Within r2SCAN molecular dynamics, one impact of a neutral 25 eV Ar atom on clean TiN(100) (incident along the normal, aimed at a point 0.1 Å from the highest atom, which is N, on a line that passes 0.10 Å from N at the top and 0.10 Å from Ti 2.2 Å below the top, slab at 0 K, depths below the host's highest atom, negative above it) (remark: one trajectory, not a mean) is found to have a projectile kinetic energy Ek at time 54.3 fs of 2.83 eV, a projectile kinetic energy Ek at time 70.4 fs of 3.90 eV, a projectile kinetic energy Ek at time 83.9 fs of 4.29 eV, a projectile kinetic energy Ek at time 97.6 fs of 4.43 eV, a projectile kinetic energy Ek at time 124 fs of 4.44 eV and a projectile kinetic energy Ek at time 138.6 fs of 4.43 eV.

One impact of a neutral 75 eV Ar atom on Si(100)-(2×1):F with one F per dimer Si atom (incident along the normal, aimed at a point 0.1 Å from the highest atom, which is F, on a line that passes 0.11 Å from F 1.5 Å above the top and 0.60 Å from Si at the top, slab at 0 K, depths below the host's highest atom, negative above it) was studied in r2SCAN molecular dynamics (remark: one trajectory, not a mean), where its projectile kinetic energy Ek at time 0.7 fs equals 75.01 eV, its projectile kinetic energy Ek at time 4.1 fs equals 74.85 eV, its projectile kinetic energy Ek at time 7.5 fs equals 72.78 eV, its projectile kinetic energy Ek at time 11.1 fs equals 58.15 eV, its projectile kinetic energy Ek at time 14.5 fs equals 27.63 eV and its projectile kinetic energy Ek at time 16.4 fs equals 14.68 eV.